{"formula": "ScZrRuPt", "sg": "F-43m, cubic", "case": "(001)-plane biaxial strain: +2%, cell clamped out of plane", "xc": "SOGGA", "remark": "without LO-TO splitting", "highest Γ-point phonon frequency [1/cm]": 245}
{"formula": "BiSbTe3", "sg": "P21/m", "xc": "HSE", "theoretical energy gap [eV]": 0.77}
{"formula": "BaPdCuSi", "sg": "R3m, rhombohedral", "xc": "PET-MAD-S 1.6 (machine-learned potential)", "lowest zone-center optical phonon frequency (negative if imaginary) [1/cm]": 60.90}
{"formula": "TaNb2W2Mo", "sg": "Cmmm, orthorhombic", "xc": "PET-OMAD-S (machine-learned potential)", "lowest zone-center optical phonon frequency (negative if imaginary) [1/cm]": 56.14}